First-principles data

Li2NbF6 (P-31m, trigonal), (10-11) surface, 12.5 Å slab
functional: PBEsol
γ_surf: 0.29 J/m2

thortveitite-type scandium pyrogermanate, (110) surface, 5.1 Å slab
functional: TM
remark: doubtful: it includes the strain energy of another functional's geometry
γ_surf: 1.14 J/m2

Y2CuGa (Fm-3m, cubic), (110) surface, 4.9 Å slab
functional: LDA
remark: doubtful: it includes the strain energy of another functional's geometry
γ_surf: 1.24 J/m2

Sc2WBiO8 (Cmmm, orthorhombic), (010) surface, 10.3 Å slab
functional: MACE-MPA-0 (machine-learned potential)
γ_surf: 0.51 J/m2

Mg2AuAg (Fm-3m, cubic), (110) surface, 6.9 Å slab
functional: r2SCAN+D3(BJ)-ATM+SOC
γ_surf: 1.10 J/m2

Rh4PdGa5 (P4/mmm, tetragonal), (101) surface, 11.6 Å slab
functional: LDA
remark: doubtful: it includes the strain energy of another functional's geometry
γ_surf: 2.27 J/m2

MgCd3HgTe5 (Cm, monoclinic), (010) surface, 9.2 Å slab
functional: PBEsol
γ_surf: 0.27 J/m2

Ba2Mg2ScBi4 (C2/m), (001) surface, 21.6 Å film
functional: r²SCAN
γ_surf: 0.46 J/m2

InCdTiCl6 (P312, trigonal), (11-20) surface, 13.2 Å slab
functional: r²SCAN
γ_surf: 0.15 J/m2

Pd6CuZn2 (Fmmm, orthorhombic), (100) surface, 4.0 Å slab
functional: PBEsol
γ_surf: 1.81 J/m2

MgSc6Cu5 (Cmmm), (010) surface, 13.8 Å film
functional: HSE06
remark: doubtful: it includes the strain energy of another functional's geometry
γ_surf: 1.30 J/m2

MnFe3Ni2 (P4mm, tetragonal), (110) surface, 6.0 Å slab
functional: r²SCAN
remark: doubtful: this method may have relaxed the cell to another structure than the given one
γ_surf: 2.08 J/m2